First-principles data

At the r2SCAN level, the (001) surface of Ti3Ge in Cmcm shows a surface energy per unit area of 1.86 J/m^2.
According to HSE06, on the structure from r²SCAN+rVV10, of the electrons alone, at long wavelengths, Sn4O3F2 in R3 has a HSE06-calculated refractive-index anisotropy Δn of 0.159 and a refractive index n (HSE06) of 2.366.
At the r2SCAN level, DyThNi4 in Pmmm shows a shear modulus of 18 GPa and a Young modulus of 51 GPa.
At the r2SCAN level, the (116) surface plane of TaCuSi in I4/mmm shows a surface energy per unit area of 2.03 J/m^2.
At the r²SCAN+U level, LiCuO2 in P63/m shows a shear modulus of 14 GPa and a Young modulus of 37 GPa.
According to a fit to the RPA's screening (on r²SCAN's bands), BaCa2O3 in P-3m1 has a screening wave vector of 1.40 Å⁻¹.
At the r2SCAN level, CoPtSi in Pnma shows a density ρ of 12.53 g/cm^3, a signed distance to the hull of all other phases (positive above) of 77 meV per atom, an energy of cohesion of 5.49 eV/atom and a N(E_F) of 0.37 per eV per atom.
At the r2SCAN level, Fe8Co2Ga in C2/m shows a maximum local moment m_max of 2.84 Bohr magnetons, a saturation magnetisation μ_0M_s of 2.25 T, a magnitude of the spin polarisation of the Fermi-level density of states of 31 % and a ferromagnetic stabilization energy relative to the lowest competing magnetic order of 85 meV per magnetic atom.
At the r2SCAN level, As4S3 in R3m shows an ion-clamped dielectric constant (r²SCAN) of 5.76.
At the r2SCAN level, ZrMo4Ge3 in I4/mcm shows a shear modulus of 59 GPa and a Young modulus of 161 GPa.
According to HSE06, Se5S in C2/c has a calculated band-gap energy of 1.58 eV.
At the r²SCAN+rVV10 level, ScSbSe3 in R3m shows a net magnetic moment μ of 0.00 Bohr magnetons per atom.
At the strained cells' stresses (r²SCAN+rVV10) level, CaSnTe2 in P4/nmm (temperature: 300, bands: hse06, carriers: holes, doping: 19) shows a P-wave modulus M as provided to AMSET of 81 GPa.
According to r²SCAN+U, La3YCr4O16 in P-4 (remark: the magnetic order is undecided) has a maximum local moment m_max of 0.80 Bohr magnetons, a saturation magnetisation μ_0M_s of 0.15 T and a ferromagnetic stabilization energy relative to the lowest competing magnetic order of 1 meV per magnetic atom.
At the r²SCAN+rVV10 level, SrCa(O2)2 in C2 shows a shear modulus of 45 GPa and a Young modulus of 117 GPa.
According to r²SCAN+rVV10, Tl2BaSnTe4 in I-42d has an average volume per atom of 37.4 A^3/atom.
According to MPB, on r²SCAN with the gap of HSE06, CuInP2Se6 in P-31c (remark: the shortest wavelength that was tried) has a minimum wavelength for anomalous GVD in a waveguide of 1006 nm.
At the an optimally tuned hybrid (PBE-based, with a spin-orbit correction) level, ZnSnSbP in Cc shows an offset of the lowest direct gap above the band gap, calculated with the optimally tuned hybrid of 0.00 eV.
At the r2SCAN level, LiCd2AlTe4 in Pmn21 shows an ion-clamped dielectric constant (r²SCAN) of 6.37.
According to HSEsol, LaSbSiO6 in P-6c2 has a calculated direct band gap of 6.16 eV, a calculated SOC-corrected band gap of 5.84 eV, a density ρ of 5.77 g/cm^3 and a signed distance to the hull of all other phases (positive above) of 9 meV per atom.
At the r2SCAN level, GeSeS in I212121 shows a net magnetic moment μ of 0.00 Bohr magnetons per atom.
At the r2SCAN level, TiFeRuSi in F-43m shows a shear modulus of 148 GPa and a Young modulus of 373 GPa.
According to r²SCAN+rVV10, the (113) surface of Sc2GaAl5 in P4/mmm has a surface energy per unit area of 1.55 J/m^2.
According to r²SCAN+rVV10, BiRhSe in Pbca has a bulk elastic modulus of 116 GPa.